{"formula": "Li₂MgSnS₄", "sg": "P4₁22", "xc": "r2SCAN", "D_calc [g/cm3]": 3.28, "signed distance to the hull of all other phases (positive above) [meV/atom]": 18, "atomisation energy per atom [eV per atom]": 3.70}
{"formula": "RbBaPS₄", "sg": "Pnma", "xc": "r2SCAN+rVV10", "D_calc [g/cm3]": 3.29, "signed distance to the hull of all other phases (positive above) [meV/atom]": -28, "atomisation energy per atom [eV per atom]": 4.13}
{"formula": "BaB₂O₄", "sg": "P2₁2₁2₁", "xc": "r2SCAN", "D_calc [g/cm3]": 3.85, "signed distance to the hull of all other phases (positive above) [meV/atom]": 22, "atomisation energy per atom [eV per atom]": 6.55, "observed": "BaB2O4 (β, R3c): density = 3.85 g/cm³ (single crystal)"}
{"formula": "Nb₃Ni₈Al₅", "sg": "Pm-3m", "xc": "PBE", "D_calc [g/cm3]": 6.93, "atomisation energy per atom [eV per atom]": 5.22, "density of states at the Fermi level [per eV per atom]": 0.81}
{"formula": "Ca2MnAlO5", "sg": "Ima2", "xc": "r2SCAN+U", "D_calc [g/cm3]": 3.73, "density of states at the Fermi level [per eV per atom]": 0.063}
{"formula": "CsTaS3", "sg": "Pna21", "xc": "r2SCAN", "D_calc [g/cm3]": 4.48, "atomisation energy per atom [eV per atom]": 4.87}
{"formula": "RbTl₂GaF₆", "sg": "Fm-3m", "xc": "r2SCAN", "D_calc [g/cm3]": 6.20, "signed distance to the hull of all other phases (positive above) [meV/atom]": 38, "atomisation energy per atom [eV per atom]": 3.86}
{"formula": "Li", "sg": "P63/mmc", "xc": "r2SCAN", "D_calc [g/cm3]": 0.52, "atomisation energy per atom [eV per atom]": 1.49, "density of states at the Fermi level [per eV per atom]": 0.405, "observed": "Li (Im-3m): density = 0.53 g/cm³, cohesive energy = 159.3 kJ/mol, or 1.651 eV per atom"}
{"formula": "Li2BaSr(PO4)2", "sg": "P-3", "xc": "r2SCAN", "D_calc [g/cm3]": 3.90, "signed distance to the hull of all other phases (positive above) [meV/atom]": 6, "atomisation energy per atom [eV per atom]": 5.54}
{"formula": "YPdSn", "sg": "Pnma", "xc": "r2SCAN", "D_calc [g/cm3]": 7.88, "signed distance to the hull of all other phases (positive above) [meV/atom]": -53, "atomisation energy per atom [eV per atom]": 4.82, "density of states at the Fermi level [per eV per atom]": 0.43}
{"formula": "ThCr2Si2-type BaNi₂As₂", "xc": "PBEsol", "D_calc [g/cm3]": 6.97, "density of states at the Fermi level [per eV per atom]": 0.75}
{"formula": "NaMnO2", "sg": "R-3", "xc": "r2SCAN+U", "D_calc [g/cm3]": 4.20, "signed distance to the hull of all other phases (positive above) [meV/atom]": 177, "observed": "NaMnO2 (β, Pmmn): density = 4.2 g/cm³"}